Computed values

1. baddeleyite-type hafnium(IV) oxide, Ba_Hf-N_O pair, charge +3, on the O site with 3 Hf at 2.04 to 2.14 Å, atom: Ba with 9 O at 2.31 to 3.19 Å and 1 N at 2.82 Å, part of the defect: r2SCAN ground-state Bader charge of Ba 1.57 e